Compound & Symmetry & Case & Method & Remark & Result \\
\hline
SnSiO4 & #149 & P312 configuration, 88% heteroatomic pairs & HSE06+BSE & - & binding energy of the first direct exciton 1.782 eV; spectral position of the lowest-energy bright exciton 3.559 eV; index of refraction at 589 nm (excitons included) 1.607 \\
Cd3Be5S4Se4 & #156 & under 16 GPa pressure & r2SCAN+D4 & - & computed energy band gap 0.77 eV \\
Li2CsICl2 & I-42m & - & DFT-r2SCAN & - & m_e* 0.43 m_0 \\
TiTa3Si2C6 & #156 & - & DFT-r2SCAN & - & cell volume per atom 12.7 Å^3/atom \\
C40 WAl2 & - & under 2 GPa pressure & PET-MAD-S 1.6 (machine-learned potential) & - & cell volume per atom 14.9 Å^3/atom \\
SrCd2YTe4 & #74 & Imma configuration, 62% heteroatomic pairs & DFT-PBEsol & - & cell volume per atom 30.0 Å^3/atom \\
Ga3Al3P4N2 & #156 & - & r2SCAN+rVV10 & doubtful: the gap is so narrow that the bands may be inverted & m_e* 0.18 m_0 \\
Cu4FeAl5 & #123 & - & DFT (LDA) & - & density of states N(E) averaged over approximately E_F ± 0.2 eV 0.259 states/eV per atom \\